Simulation summary

Formula & Case & Theory & Remark & Passivation reaction energy (negative if exothermic) exchanging atoms with orthorhombic S8 and N2 molecules (Fermi level at mid-gap of GaN) [eV] \\
\hline
S substituted for the threefold-coordinated N of a dangling bond backed by three Ga, near the interface of SiO2 with the polar faces of GaN & SiO2/GaN interface 2, nitrogen-polar (000-1) orientation of the GaN, 1.1 Å into the GaN & r2SCAN & one site in one model; not checked against measurements & -1.36 \\